{"compound": "CdFrCl3", "space_group": "Pm-3m, cubic", "system": "neutral Cd vacancy (V_Cd), 40-atom simulation cell", "method": "LC-ωPBE", "remark": "doubtful", "net magnetic moment of the simulation cell (spin only) [μB]": 2}
{"compound": "ordered Ga0.4Al0.6N", "space_group": "Imm2, orthorhombic", "system": "Cd-for-Al substitution (Cd_Al) (site 2 of 2), 1 in every 15 substituted", "method": "PBEsol", "net magnetic moment of the simulation cell (spin only) [μB]": 0.938, "max. atomic spin moment ms [μB]": 0.126}
{"compound": "BiLuSr2O6", "space_group": "C2/m, monoclinic", "system": "Hf-for-Lu substitution (Hf_Lu), 1 in every 4 substituted", "method": "r2SCAN+rVV10", "remark": "doubtful", "net magnetic moment of the simulation cell (spin only) [μB]": 0.335, "max. atomic spin moment ms [μB]": 0.029}
{"compound": "magnesium orthosilicate (Mg2SiO4)", "space_group": "P-3m1, trigonal", "system": "Pt-for-Mg substitution (Pt_Mg) (site 2 of 2), Pt doping level: 12.5%", "method": "MS-B86bl", "net magnetic moment of the simulation cell (spin only) [μB]": 1.999, "max. atomic spin moment ms [μB]": 1.293}
{"compound": "BiScBa2O6", "space_group": "R-3, rhombohedral", "system": "neutral Ba vacancy (V_Ba), 30-atom simulation cell", "method": "optPBE-vdW", "remark": "doubtful: the moment doesn't fit the electron count, so bands are partly filled on this k-mesh", "net magnetic moment of the simulation cell (spin only) [μB]": 1.399, "max. atomic spin moment ms [μB]": 0.201}
{"compound": "AlLu3O6", "space_group": "R-3, rhombohedral", "system": "neutral Al vacancy (V_Al) (site 2 of 2), 40-atom simulation cell", "method": "PBEsol", "net magnetic moment of the simulation cell (spin only) [μB]": 2.991, "max. atomic spin moment ms [μB]": 0.200}
{"compound": "6H-silicon carbide", "system": "Au-for-Si substitution (Au_Si) (site 3 of 3), 1 in every 24 substituted", "method": "r2SCAN", "net magnetic moment of the simulation cell (spin only) [μB]": 1, "max. atomic spin moment ms [μB]": 0.185}
{"compound": "SiGe", "space_group": "P63mc", "system": "neutral Ge vacancy (site 1 of 3), 36-atom cell", "method": "r2SCAN", "remark": "doubtful: the moment doesn't fit the electron count, so bands are partly filled on this k-mesh", "net magnetic moment of the simulation cell (spin only) [μB]": 1.097, "max. atomic spin moment ms [μB]": 0.211}